DFT results

transition-state theory on HSE06-D3(BJ)//r²SCAN+rVV10 predicts that the reaction O-H* + Ru(acac)2(CO)2 → O-Ru(acac)(CO)2* + Hacac (Ru(acac)2(CO)2 = bis(acetylacetonato)dicarbonylruthenium) at a full inhibitor layer of bis(dimethylamino)dimethylsilane (bound by SiMe2(NMe2)2 + H* → SiC4H12N* + C2H7N; 0.7 per nm²) on methylated amorphous SiO2 with 2.8 Si-CH3/nm² and 1.4 OH/nm² (model of SiOCH) (1.45 nm² cell, gas at 10 Pa) (remark: not checked against measurements; from a constrained structure, not a true saddle; one patch of a glass that a learned potential made; the slab may have a lower form; with estimated vibrations) has a log10(net TOF / s⁻¹) at 150 °C, without competing reactions of -12.7, a log10(net TOF / s⁻¹) at 250 °C, without competing reactions of -9.9 and a log10(net TOF / s⁻¹) at 350 °C, without competing reactions of -8.2.
transition-state theory on optB88-vdW//r²SCAN+rVV10 predicts that the reaction N-H* + Hf(MeCp)2Me2 → N-Hf(MeCp)Me2* + MeCpH (Hf(MeCp)2Me2 = dimethylbis(methylcyclopentadienyl)hafnium) on a-Si3N4 with an areal density of 4.3 per nm² for NH2 and 4.3 per nm² for NH (2.33 nm² cell, gas at 10 Pa) (remark: r2SCAN+rVV10 missed its lab check on sticking probabilities; its edge-sharing tetrahedra may be unusually reactive; one patch of a glass that a learned potential made; the slab has a lower form; with estimated vibrations) has a log10(net TOF / s⁻¹) at 150 °C, without competing reactions of -12.7, a log10(net TOF / s⁻¹) at 250 °C, without competing reactions of -10.9, a log10(net TOF / s⁻¹) at 350 °C, without competing reactions of -9.7 and a log10(net TOF / s⁻¹) at 450 °C, without competing reactions of -8.8.
transition-state theory on optB88-vdW//r²SCAN+rVV10 gives the reaction [C4H9S]* + Ru(PhEt)(Et-chd) → [C4H9S]Ru(PhEt)* + Et-chd (Ru(PhEt)(Et-chd) = (1-ethyl-1,4-cyclohexadiene)(ethylbenzene)ruthenium) at a full inhibitor layer of butanethiol (bound by BuSH → C4H9S* + ½ H2; 5.7 per nm²), less one molecule per cell, on Ru (0001), bare (1.57 nm² cell, gas at 10 Pa) (remark: not checked against measurements; a structure isn't fully relaxed; from a constrained structure, not a true saddle; its electronic state is in doubt; the final products' energy is unknown; with estimated vibrations) a log10(net TOF / s⁻¹) at 150 °C, without competing reactions of -49.5, a log10(net TOF / s⁻¹) at 250 °C, without competing reactions of -40.1 and a log10(net TOF / s⁻¹) at 350 °C, without competing reactions of -33.7.
transition-state theory on rev-vdW-DF2//r²SCAN+rVV10 gives the reaction HfCp(NMe2)3 → C11H22HfN3* + H* (by C-H scission; HfCp(NMe2)3 = (cyclopentadienyl)tris(dimethylamido)hafnium) at a full inhibitor layer of pyridine (bound by pyridine → C5H4N* + ½ H2; 4.7 per nm²), less one molecule per cell, on W (110), bare (1.48 nm² cell, gas at 10 Pa) (remark: not checked against measurements; a product has no bond to the surface, and might desorb; assumes that the H is carried off; the inhibitors move aside, over an unknown barrier; with estimated vibrations) a log10(net TOF / s⁻¹) at 150 °C, without competing reactions of -11.5, a log10(net TOF / s⁻¹) at 250 °C, without competing reactions of -10.7 and a log10(net TOF / s⁻¹) at 350 °C, without competing reactions of -10.1.